Calculated properties

* NdAuSb2 in P4/nmm: PBEsol, harmonic PBEsol average force constant of antimony 92 N/m
* Li$_3$NdSb$_2$ (lithium neodymium antimonide) in P$\bar{3}$m1, no. 164: PBEsol, harmonic PBEsol average force constant of antimony 90 N/m